Task: estimate the HSE06 result for YbRe3O12 [P63/m].
Answer: calculated band gap 4.5 eV

Q: What does the RPA on parting layers (on PBEsol's orbitals, with r2SCAN+D4's spacing and relaxation) give for AlGeSe3 [No. 148]?
A: The exfoliation energy by the RPA is 15.9 meV/Å².

Task: estimate the r2SCAN+rVV10 result for wurtzite-kesterite Cu2ZnSiS4.
Answer: net magnetic moment 0.0 μB per atom

Q: What does HSE06 give for AgS2 [Pa-3]?
A: The density is 4.77 g/cm³ and the energy above competing phases is 110 meV/atom.

Task: estimate the r2SCAN result for SrCu2GeS4 [I-42m].
Answer: bulk modulus 61 GPa

Task: estimate the r2SCAN result for Sn3SiO5 [Cc] (no spin).
Answer: density 5.24 g/cm³ and cohesive energy 5.04 eV/atom

Q: What does DD-r2SCANH with spin-orbit coupling give for defect chalcopyrite ZnIn2Se4?
A: The calculated band gap is 2.1 eV.
Measurements on it find a band gap of 1.82 eV (defect chalcopyrite, 298 K).

Q: What does r2SCAN+U give for ScMoO4 [No. 60]?
A: The net magnetic moment is 0.0 μB per atom.

Q: What does r2SCAN+rVV10 give for the (01-11) surface of ordered HgSe0.75S0.25 [No. 154]?
A: The surface energy is 0.4 J/m².

Task: estimate the revTPSS result for LaNi2ZnAl4 [No. 71].
Answer: volume 17 Å³ per atom

Q: What does r2SCAN, for its lowest face give for Mg3MoO6 [No. 146]?
A: The surface energy is 0.97 J/m².

Task: estimate the the study of a defect (r2SCAN, against HSE06's band edges) result for a Sb-on-Hf substitution in MgHfN2 [No. 141].
Answer: defect's formation energy in mid-gap, under the growth that favours it 2.05 eV

Task: estimate the r2SCAN+rVV10 result for the (010) surface of orthorhombic ZnSnN2 [No. 33].
Answer: semilocal ionisation energy 5.73 eV and semilocal electron affinity 5.10 eV

Task: estimate the r2SCAN result for LaTa3O9 [No. 62].
Answer: shear modulus 104 GPa and Young's modulus 263 GPa

Task: estimate the r2SCAN result for ordered CdTe0.2Se0.8 [No. 160].
Answer: formation energy -0.7 eV per atom

Q: What does G0W0 with the Bethe-Salpeter equation (from r2SCAN) give for MgZr2O5 [No. 63] (remark: estimated for the indirect exciton, with the direct one at 6.02 eV)?
A: The calculated optical gap by G0W0 and the Bethe-Salpeter equation is 5.90 eV.